Calculated properties

Compound & Symmetry & Case & Theory & Remark & Result \\
\hline
ordered WGe$_{0.2}$Si$_{1.8}$ & I4mm, no. 107 & - & LDA & - & electronic density of states near the Fermi level (within about 0.4 eV) 0.141 states/eV per atom \\
Zn$_4$NiP$_7$ & P1, no. 1 & well-separated dopants & PET-OMat-S (machine-learned potential) & - & pair interaction energy (negative = attractive) -0.690 eV \\
Mn$_2$AlSi (100) surface & I4/mmm, no. 139 & t$_{film}$ = 5.6 Å & AM05 & - & E$_{vac}$ − E$_F$ 4.3 eV \\
CuTa$_2$O$_6$ & P$\bar{1}$, no. 2 & - & PBEsol & not the ground state; doubtful: the gap is so narrow that the bands may be inverted & effective mass of electrons 1.89 mₑ \\